orthorhombic Ca₅Ga₂As₆ (space group No. 55), sulfur dopant on an arsenic site (SAs), 4h site at (0.16, 0.1, 0.5), under the most favorable growth conditions for the defect by r2SCAN with HSE06 band edges (remark: further charges may be stable) -> formation energy (charge +1, Fermi level at VBM) 0.76 eV, formation energy (charge -1, Fermi level at VBM) 1.80 eV
tetragonal TbAu₂Si₂ (space group No. 139), (101) surface, terminated by half a layer of Tb over Au by DFT-r2SCAN -> work function 3.41 eV